[r²SCAN] Sr2WO5 (#12): energy released on CO2 uptake = 2.01 eV per molecule, first-step CO2 uptake by mass = 10.0 %
[r²SCAN] LiSr2OsO6 (#87): energy released on CO2 uptake = 1.37 eV per molecule, first-step CO2 uptake by mass = 18.8 %